{"formula": "clean GaAs(110) surface", "case": "reaction In(CH3)3(g) → In(CH3)2* + CH3* (dissociative adsorption; In(CH3)2 goes to the As atom and CH3 to the Ga atom) at two top atoms that face each other across a trough (bare Ga and bare As), surface supercell of 1.35 nm²", "xc": "r²SCAN+rVV10", "zero-point correction to E_ads before reaction [eV]": 0.00, "ZPE contribution to the overall reaction energy, from the separated reactants to the product [eV]": 0.03}
{"formula": "Ge(100)-2×1 with the dangling bond of every dimer atom saturated by one H", "case": "etch step (*Ge)2(*GeH)GeH + HBr(g) → (*Ge)(*GeH)GeHBr + *GeH (HBr breaking the Ge-Ge back bond), in-plane cell area of 1.28 nm²", "xc": "r²SCAN+rVV10", "ΔZPE for reactant adsorption [eV]": 0.03, "ZPE(product) − ZPE(separated reactants) [eV]": 0.06}
{"formula": "α-cristobalite SiO2(101) with 4.9 single silanols per nm²", "case": "reaction O-Si(SiCl3)Cl2* + H2O → O-SiCl2(OH)* + SiHCl3 (co-reactant's ligand exchange; following O-H* + Si2Cl6 → O-Si(SiCl3)Cl2* + HCl; the grafted Si is bonded to one O of the surface; SiCl3 = trichlorosilyl), 1.63 nm² cell", "xc": "r²SCAN+rVV10", "zero-point correction to the adsorption energy of the unreacted molecule [eV]": 0.10}
{"formula": "(100) facet of LiF", "case": "ligand transfer F* + CH3COOH → CH3COO* + HF, which hands CH3COO to a top Li atom (originally bonded to 5 F), cell area 1.18 nm²", "xc": "r²SCAN+rVV10", "ΔZPE of adsorption before reaction [eV]": 0.04}
{"formula": "hydroxylated m-ZrO₂(-111) (4.5 bridging OH nm⁻²)", "case": "reaction O-H* + ZnEt2 → O-ZnEt* + C2H6 (first ligand exchange), simulation cell of area 1.33 nm²", "xc": "r²SCAN+rVV10", "remark": "includes a rearrangement of the surface", "zero-point correction to the adsorption energy of the unreacted molecule [eV]": -0.02}
{"formula": "Si₀.₅Ge₀.₅(100) 2×1 with a single F bonded to each dimer atom", "case": "etch step F2(g) → F (on a further Ge and a further Si) + F (on the site's own Si), with the surface's Ge-Si parted (the first reaction of F2 near the Si-Ge dimer bond of (*Ge)2(*GeF)SiF), near the site: one Ge atom starts bonded to F at 1.74, Si at 2.40, Si at 2.41, Si at 2.46 Å, 1.22 nm² cell", "xc": "r²SCAN+rVV10", "remark": "one random arrangement of the alloy", "ΔZPE of adsorption before reaction [eV]": 0.03, "ZPE(product) − ZPE(separated reactants) [eV]": 0.05}
{"formula": "Si(111) with one Cl bonded to every outermost Si atom", "case": "etch step (*Si)3SiCl + H(g) → (*Si)2SiHCl + *Si• (H• breaking the Si-Si back bond), cell area 1.15 nm²", "xc": "r²SCAN+rVV10", "ΔZPE of adsorption before reaction [eV]": 0.03, "ZPE(product) − ZPE(separated reactants) [eV]": 0.21}
{"formula": "(01-12) facet of InF₃", "case": "ligand transfer F* + SiHCl(CH3)2 → H* + SiFCl(CH3)2, which hands H to a top In atom (originally bonded to 6 F), cell area 1.17 nm²", "xc": "r²SCAN+rVV10", "ΔZPE of adsorption before reaction [eV]": 0.02}